Calculated properties

| Crystal | Space group | System | Method | Remark | Result |
|---|---|---|---|---|---|
| Mg2N4SiSn | I-4, #82 | - | PBE+D3(BJ) | doubtful: it includes the strain energy of another functional's geometry | formation energy -0.85 eV per atom |
| ordered Si0.5Ge0.5 | R-3m, #166 | - | GFN1-xTB (tight binding) | - | volume 23.2 Å³ per atom |
| Cl3CsTl | Fm-3m, #225 | [111] axis strained uniaxially by +2% | r²SCAN | - | mean electron effective mass 0.29 electron masses |
| O6Pb2TiZr | R3m, #160 | - | GGA-PBEsol | doubtful | mean electron effective mass 1.19 electron masses |
| GeHfN8Si4 | R3m, #160 | - | PET-MAD-S 1.6 (machine-learned potential) | - | shear modulus (Hill average) 189.6 GPa; Young's modulus (Hill average) 456.2 GPa; elastic constant C11 538.4 GPa; elastic constant C12 136.1 GPa; elastic constant C13 106.4 GPa; elastic constant C33 532.4 GPa |
| Sc3InN4 | C2/m | +1.6% biaxial strain in the (100) plane, other dimensions held | SevenNet-l3i5+D3(BJ) (machine-learned potential) | - | energy relative to the unstrained cell 8.580 meV/atom; mean in-plane stress, positive in tension 7.121 GPa |
| ordered Zr0.25Ti0.75Si | Pm, #6 | - | PET-OMat-S (machine-learned potential) | - | bulk modulus 142 GPa |
| CoCuPd | P3m1, #156 | - | MACE-MPA-0 (machine-learned potential) | - | shear modulus (Hill average) 64.71 GPa; Young's modulus (Hill average) 171.2 GPa; elastic constant C11 265.1 GPa; elastic constant C12 121.7 GPa; elastic constant C13 92.93 GPa; elastic constant C33 303.8 GPa |